Simulation summary

With PBEsol, we obtain for Pb5CdTe6 (C2/m) a volume of 32.4 Å³ per atom.
Calculations on MoCoSi (110) (F-43m, No. 216) (9.8 Å thick layer) with PBE yield a surface energy of 1.84 J/m².
With PET-OMat-S (machine-learned potential), we obtain for TiVSiGe (Cm, No. 8) an energy of formation of -0.34 eV per atom.
With LDA, we obtain for a sheet of Hf2ZrNb2S10 a density of states within about 0.4 eV of the Fermi level of 0.312 states/eV per atom.
With HSE06, we obtain for an isolated sheet of CuGaBr4 (P2/m, No. 10) (3L) a calculated smallest direct gap of 1.643 eV.
Calculations on an isolated sheet of In4Se3S (C2/m, No. 12) (1-layer) with PBE+D3(BJ) (remark: doubtful) yield an electron affinity of 4.32 eV.
With PBE+D3(BJ), we obtain for Hf3ZrTe5Se3 (Cm, No. 8) a calculated band gap of 0.00 eV.
Calculations on Sn3ZnO4 (Pmm2, No. 25) with MACE-MPA-0+D3(BJ) (machine-learned potential) yield a bulk modulus of 42 GPa.